formula & case & functional & remark & result \\
\hline
a-InGaZnO$_4$ at a low density of 5.24 g/cm³ & In atom (bonded to 5 O; 3.98 Å from the defect) at an O vacancy (charge +2; the missing O was bonded to 1 Ga and 2 Zn; nearest metals Zn at 1.9 Å, Zn at 2.0 Å, Ga at 2.2 Å, Zn at 3.3 Å and Ga at 3.5 Å) & HSE06 on r2SCAN geometries & such values missed their lab check, which had only other elements; a learned potential made the glass & indium-115 quadrupolar coupling C_Q -162 MHz \\
a-SiO$_2$ (4.1 OH/nm²) & O atom (in a molecule with no bond to the surface; bonded to C and Hf; accepting an H bond from O) of intact adsorbed Hf(MeCp)2Me(OMe), coverage = 0.69/nm2 & r2SCAN ΔSCF on r2SCAN+rVV10 geometries & not checked against measurements; one small patch, and a learned potential made the glass; the surface is metastable, as it has a lower form & core-level O 1s binding-energy shift (relative to O bonded to C and Hf in gaseous Hf(MeCp)2Me(OMe)) 0.65 eV; initial-state part of the O 1s shift (relative to O bonded to C and Hf in gaseous Hf(MeCp)2Me(OMe)) 1.22 eV; final-state (screening) part of the O 1s shift (relative to O bonded to C and Hf in gaseous Hf(MeCp)2Me(OMe)) -0.57 eV \\